DFT results

- freestanding HfO$_2$ membrane with (010) faces and 6 cation layers, derived from the monoclinic P21/c polymorph, HF uptake: 1 per 26 Å² per face: r2SCAN+rVV10 (remark: not checked against measurements) surface stress component parallel to the 5.09 Å lattice vector (positive = tensile) 0.87 N/m, surface stress τ transverse to the 5.09 Å unit-cell edge (τ > 0 tensile) 1.83 N/m, abs. shear surface stress (along the 5.09 Å cell axis) 1.62 N/m